Formula & Symmetry & Functional & Remark & Result \\
\hline
Tl$_2$MnNp$_2$S$_6$ & No. 12 & r²SCAN+rVV10 & - & magnitude of the Mn spin magnetic moment with spin-orbit coupling 4.35 μ_B; magnitude of the Np spin magnetic moment with spin-orbit coupling 2.74 μ_B \\
Mg$_3$Ga$_4$Al$_4$ & No. 71 & DFT-r2SCAN & - & 11 component of the elastic stiffness tensor in Voigt notation 91.0 GPa; 12 component of the elastic stiffness tensor in Voigt notation 52.7 GPa; 13 component of the elastic stiffness tensor in Voigt notation 47.4 GPa; 22 component of the elastic stiffness tensor in Voigt notation 67.6 GPa; 23 component of the elastic stiffness tensor in Voigt notation 69.6 GPa; 33 component of the elastic stiffness tensor in Voigt notation 97.4 GPa \\
Fe$_3$RhIr & No. 63 & DFT-r2SCAN & - & magnetic moment at the Rh site 1.11 μ_B; magnetic moment at the Ir site 0.98 μ_B \\
La2CuZn3Ge4 & P-4m2 & DFT-r2SCAN & - & average volume per atom 19.4 Å3/atom \\
Cs8Ta6O19 & I4/m & DFT-r2SCAN & - & B/G 3.19; longitudinal sound velocity 2.55 km s⁻¹; transverse acoustic velocity 1.20 km s⁻¹; Debye velocity 1.35 km s⁻¹; Debye temperature 145 K; glass limit of κ$_{lat}$ 0.36 W/(m·K) \\
BaAg$_2$Si$_2$ & No. 139 & DFT-r2SCAN & - & 11 component of the elastic stiffness tensor in Voigt notation 115 GPa; 12 component of the elastic stiffness tensor in Voigt notation 38.6 GPa; 13 component of the elastic stiffness tensor in Voigt notation 52.4 GPa; 33 component of the elastic stiffness tensor in Voigt notation 118 GPa; 44 component of the elastic stiffness tensor in Voigt notation 52.0 GPa; 66 component of the elastic stiffness tensor in Voigt notation 35.8 GPa \\
cubic HfV$_2$O$_7$ & No. 205 & DFT-r2SCAN & - & zz component of the Hf electric-field-gradient tensor in its principal axis system 0.89 ×10²¹ V/m²; quadrupole asymmetry parameter for hafnium 0.00; Hf quadrupolar coupling magnitude 72.1 MHz; highest NQR transition frequency for Hf 15.5 MHz; zz component of the V electric-field-gradient tensor in its principal axis system 2.49 ×10²¹ V/m²; quadrupole asymmetry parameter for vanadium 0.00 \\
TaPd$_5$Zn & No. 123 & DFT-r2SCAN & - & worst-axis resistivity scaling figure of merit ρ$_0$ × λ 34.6 ×10⁻¹⁶ Ω m² \\
Na$_2$NpS$_3$ & No. 12 & DFT-r2SCAN & - & mean Bader basin volume V$_{Bader}$ of Na 9.4 Å^3; mean Bader basin volume V$_{Bader}$ of Np 19.1 Å^3; mean Bader basin volume V$_{Bader}$ of S 33.6 Å^3 \\
CaYRh4 & F-43m & DFT-r2SCAN & - & shear modulus of elasticity 61.8 GPa; elastic modulus (E) 163 GPa; Poisson's ratio 0.32; calculated density 8.52 g/cm³; bulk modulus 153 GPa; universal anisotropy index A^U 0.24 \\
TlIO$_4$ & No. 88 & DFT-r2SCAN & - & E$_{form}$ -0.36 eV per atom \\
C$_{16}$H$_{20}$O$_3$S & No. 9 & DFT-HSE06 & - & calculated E$_g$ 3.72 eV \\
La$_4$IrPd & No. 11 & DFT-r2SCAN & - & interband ε$_2$ at 0.5 eV 89; interband ε$_2$ at 0.75 eV 56; interband ε$_2$ at 1 eV 39; interband ε$_2$ at 1.25 eV 31; interband ε$_2$ at 1.5 eV 24; interband ε$_2$ at 2 eV 13 \\
Mg$_4$Pd$_2$PtAg & No. 166 & DFT-r2SCAN & - & shortest Mg–Pt distance 2.69 Å; shortest Mg–Pd distance 2.72 Å; shortest Mg–Ag distance 2.78 Å \\
ScPdIn$_2$ & No. 63 & DFT-r2SCAN & - & unscreened free-carrier plasma energy ħω_p 3.76 eV; smallest eigenvalue of the unscreened plasma frequency tensor 3.09 eV; energy of the lowest plasmon mode 12.19 eV; negative of the ratio of the real to the imaginary part of the permittivity at 633 nm 0.05; absorptance averaged over the solar spectrum in the opaque limit 43 %; visible transmittance T$_{vis}$ at a film thickness of 10 nm 27 % \\
Lu$_2$WO$_6$ & No. 13 & DFT-r2SCAN & - & zz component of the W electric-field-gradient tensor in its principal axis system -27.3 ×10²¹ V/m²; quadrupole asymmetry parameter for tungsten 0.33 \\
SrIrGeSi$_2$ & No. 107 & DFT-r2SCAN & - & Ge quadrupolar coupling magnitude 39.6 MHz; highest NQR transition frequency for Ge 6.60 MHz; zz component of the Si electric-field-gradient tensor in its principal axis system 6.53 ×10²¹ V/m²; quadrupole asymmetry parameter for silicon 0.10 \\
La$_2$Co$_2$P$_2$N & No. 12 & DFT-r2SCAN & - & mean Bader effective charge Q$_B$ of La 1.61 e; mean Bader effective charge Q$_B$ of Co 0.27 e; mean Bader effective charge Q$_B$ of P -1.13 e; mean Bader effective charge Q$_B$ of N -1.52 e \\
C$_8$H$_{20}$F$_6$N$_4$O$_6$PRh$_2$ & No. 2 & r²SCAN+rVV10 & - & hole mass 15° off the (010) normal 11 m_e; effective mass of holes at 15° to the a-axis 15 m_e \\
ScPt5Al2 & I4/mmm & DFT-r2SCAN & - & ω$_p$ 4.23 eV; RMS Fermi velocity 7.69 ×10⁵ m/s; electrical resistivity times electron MFP 21.9 ×10⁻¹⁶ Ω m²; minimum plasma frequency 3.93 eV; largest intraband plasma frequency 4.77 eV; ρ$_{0λ}$ along the best axis 17.4 ×10⁻¹⁶ Ω m² \\
Zn3CrN4 & Pmn21 & DFT-r2SCAN & - & zz component of the Cr electric-field-gradient tensor in its principal axis system 0.61 ×10²¹ V/m²; quadrupole asymmetry parameter for chromium 0.83; Cr quadrupolar coupling magnitude 2.22 MHz; highest NQR transition frequency for Cr 1.23 MHz \\
IrSF & No. 156 & r²SCAN+rVV10 shifted to the HSE06 gap & - & long-wavelength refractive index 2.84; ε$_∞$ 8.05; refractive index at 589 nm 3.11; zero-frequency electronic birefringence Δn(0) 0.786; optical anisotropy Δn (589 nm) 1.009; threshold energy for direct absorption of 1 per micrometer 3.17 eV \\
Ca$_4$PdAgAu$_2$ & No. 166 & DFT-r2SCAN & metallic, and in good metals electrons carry most of the heat & B/G 2.45; longitudinal sound velocity 3.42 km s⁻¹; transverse acoustic velocity 1.76 km s⁻¹; Debye velocity 1.97 km s⁻¹; Debye temperature 205 K; glass limit of κ$_{lat}$ 0.47 W/(m·K) \\
BaMg$_2$Sn$_4$ & No. 71 & DFT-r2SCAN & - & volume-normalized absorption cross section of a small nanosphere in water (400–700 nm) 10 μm²/μm³; volume-normalized absorption cross section of a small nanosphere in water (700–1350 nm) 5.9 μm²/μm³ \\